Calculated properties

formula & symmetry & case & expt. & functional & remark & result \\
\hline
CrCdO6I & P312 & - & - & DFT (LDA) & not the ground state; doubtful: the moment doesn't fit the electron count, so bands are partly filled on this k-mesh & maximum site-projected spin moment 2.801 μ_B \\
K3NbO2Se2 & Fmm2 & - & - & hybrid DFT (HSE06) & - & formation energy from the elements -1.81 eV/atom \\
CrN & I4/mmm & lead-on-chromium substitution (Pb(Cr)), substitution level 1/16 & - & DFT (PBEsol) & - & substitution energy 6.45 eV \\
V4Mo3 & R-3m & (0001) surface, 18.6 Å film & - & rMS-RPBEl & - & E_vac − E_F 3.71 eV \\
Sr2MgGa3Sn4 & P-4m2 & neutral antisite magnesium on the strontium sublattice (Mg(Sr)), 30-atom cell, chemical potentials of the pure elements & - & hybrid DFT (HSE06) & doubtful: it includes the strain energy of another functional's geometry & defect formation energy 2.29 eV \\
Ta2Fe3Co (10-10) surface & P63/mmc & 4.1 Å thick film & - & DFT (r2SCAN) & - & magnetic moment 1.54 μ_B/atom \\
Al2BiSbO8 & Cmmm & neutral antisite antimony on the aluminum sublattice (Sb(Al)), 24-site supercell & - & PBEsol+D3(BJ) & - & calculated electronic gap between occupied and empty levels 0.000 eV \\
Rh8LiSn15 & Imm2 & - & - & DFT (r2SCAN) & - & lattice constant a 9.157 Å; b lattice parameter 11.35 Å; c lattice constant 9.028 Å \\
V2Se3 & P21/m & phosphorus-on-selenium substitution (P(Se)) (3-fold site), substitution level 1/18 & - & DFT (r2SCAN) & - & density of states within about 0.4 eV of the Fermi energy 0.688 states/eV per atom \\
LaYAl2 & P4/mmm & (110) surface, 20.6 Å film & - & DFT (LDA) & - & calculated band gap E_g 0.00 eV \\
In5P3As2 & C2 & (100) surface, 14.1 Å film & - & DFT (r2SCAN) & - & surface formation energy 0.94 J m-2 \\
TaNb2W8 (1 1 0) surface & C2/m & 9.3 Å thick film & - & r2SCAN+rVV10 & - & E_vac − E_F 4.02 eV \\
RbLi2AcBiSb & C2/m & - & - & DD-r2SCANH & - & calculated band gap E_g 1.47 eV \\
Ba2MgZn3Si4 & P-4m2 & lead-on-silicon substitution (Pb(Si)) (site 1 of 3), 5% Pb-doped & - & rMS-RPBEl & doubtful & density of states within about 0.4 eV of the Fermi energy 0.207 states/eV per atom \\
K2NiF4-type Ca2SiO4 (1 0 0) surface & - & 3.6 Å thick film & - & DFT (r2SCAN) & - & surface formation energy 1.11 J m-2 \\
La3Zn2Al & - & (110) surface slab, t ≈ 13 Å, outermost Al atoms replaced with In & - & optPBE-vdW & - & E_vac − E_F 3.31 eV \\
CaMgGa2Al (1 0 0) surface & I-4m2 & 10.6 Å thick film & - & r2SCAN+rVV10 & - & surface formation energy 1.17 J m-2 \\
CaCu2GeS4 & I-42m & (100) surface, 5.8 Å film & - & DFT (PBEsol) & - & calculated band gap E_g 1.24 eV \\
CuPdAu10 & C2/m & - & - & DFT (PBEsol) & - & density of states within about 0.4 eV of the Fermi energy 0.323 states/eV per atom; excess enthalpy over a mechanical mixture of Cmmm PdAu5 and Cmmm CuAu5 6.024 meV per atom \\
HfZr2Pd & P4/mmm & - & - & DFT (r2SCAN) & - & lattice constant a 3.277 Å; c lattice constant 7.620 Å \\
CdI2 & R-3m & two-dimensional crystal, 4-layer slab & - & HISS & - & conduction-band effective mass 0.44 m₀ \\
TiMnCoGe & F-43m & neutral antisite cobalt on the germanium sublattice (Co(Ge)), 32-site supercell & - & optPBE-vdW & doubtful: the moment doesn't fit the electron count, so bands are partly filled on this k-mesh & calculated electronic gap between occupied and empty levels 0.000 eV \\
HfTa2Al2 & - & (100) surface slab, thickness t ≈ 11 Å (ordered-cell indices), Mg substitution at the outermost Al sites & - & DFT (PBEsol) & - & E_vac − E_F 3.92 eV \\
SrCa2Au (1 1 0) surface & P4mm & 10.6 Å thick film & - & hybrid DFT (HSE06) & - & density of states within about 0.2 eV of the Fermi energy 0.778 states/eV per atom \\
Nb6Cr7 (10-11) surface & R-3m & 4.2 Å thick film & - & hybrid DFT (HSE06) & - & E_vac − E_F 3.55 eV \\
BeY3CrS7 & P63 & antimony-on-sulfur substitution (Sb(S)) (site 2 of 3), substitution level 1/14 & - & DFT (PBEsol) & not the ground state & total magnetization of the cell 5.011 μ_B; maximum site-projected spin moment 2.580 μ_B \\
HgTeCl & - & two-dimensional crystal & - & hybrid DFT (HSE06) & - & ionisation energy 5.82 eV \\
trigonal Te (0001) surface & - & 11.9 Å thick film & Te (P3121): electron affinity = 4.44 eV (298 K) & MS2 & - & EA 5.02 eV \\
MgBeSe2 (11-20) surface & P3m1 & 5.8 Å thick film & - & DFT (PBEsol) & - & EA 3.21 eV \\
Ti6N2O & P-31m & neutral titanium vacancy defect (v(Ti)), 27-atom cell, chemical potentials of the pure elements & - & OFR2 & doubtful: it includes the strain energy of another functional's geometry & defect formation energy 3.60 eV \\
Cd2Zn3Se2Te3 (0 1 0) surface & Cm & 8.6 Å thick film & - & Stillinger-Weber (force field) & - & surface formation energy 0.74 J m-2 \\
Co2Cu2Al (0 0 1) surface & I4/mmm & 14.2 Å thick film & - & EAM (force field) & - & surface formation energy 1.57 J m-2 \\